Calculated properties

We ran HSE06-D3(BJ)//r2SCAN+rVV10 on the etch step (*N)2(*NH)SiF + HF(g) → (*N)(*NH)SiF2 + *NH (HF breaking the Si-N back bond (to *N)) on β-Si3N4(0001) with 6.0 F and 6.0 NH per nm² (1.50 nm² cell) (remark: one edge is a state of the slab's back) and found that its computed initial thin-slab band gap including surface states is 5.01 eV, its highest occupied level of the slab relative to the vacuum level before reaction is -6.91 eV and its E_LUMO − E_vac of the slab before reaction is -1.90 eV.
When the reaction O-AlMe(OiPr)* + NH2 → O-AlMe(OCMe2)* + NH3 (hydrogen abstraction by a radical; following O-H* + AlMe2(OiPr) → O-AlMe(OiPr)* + CH4; the grafted Al is bonded to one O and one OH of the surface) on hydroxylated α-cristobalite SiO2(101) (single silanols, 4.9 OH/nm²) (1.63 nm² cell) is calculated with HSE06-D3(BJ)//r2SCAN+rVV10 (remark: the saddle may be that of another motion), the computed HOMO–LUMO gap of the thin slab at the TS (including surface states) is 2.20 eV.
When the etch step (*NH)2(*O)SiF + HF(g) → (*NH)2SiF2 + *OH (HF breaking the Si-O back bond, with a neighbouring group of the surface as the proton's relay) on a-Si2N2O (1.7 NH2 nm⁻², 3.4 OH nm⁻², 3.4 NH nm⁻²) (at the Si that starts bonded to F at 1.59, O at 1.64, N at 1.69 and N at 1.71 Å, whose 1.64 Å bond breaks, 1.18 nm² cell) is calculated with HSE06-D3(BJ)//r2SCAN+rVV10 (remark: one patch of a glass that a learned potential made; one site of one small amorphous model; the surface is metastable, as it has a lower form), the computed initial thin-slab band gap including surface states is 5.19 eV, the highest occupied level of the slab relative to the vacuum level before reaction is -6.20 eV and the E_LUMO − E_vac of the slab before reaction is -1.01 eV.